Simulation summary

[r2SCAN+rVV10] a-HfO2 (6.7 OH/nm²), reaction [C7H7N]H* + Hf(NMe2)4 → [C7H7N]Hf(NMe2)3* + HNMe2 (Hf(NMe2)4 = tetrakis(dimethylamido)hafnium) at a full inhibitor layer of p-toluidine (bound by toluidine + OH* → C7H8N* + H2O; 4.2 per nm²), less one molecule per cell,, 1.19 nm² periodic slab model (remark: not checked against measurements; one patch of a glass that a learned potential made; other bonds change too): reaction energy to the adsorbed products, relative to the separated reactants = 0.66 eV, reaction energy from the separated reactants to the separated products = -0.15 eV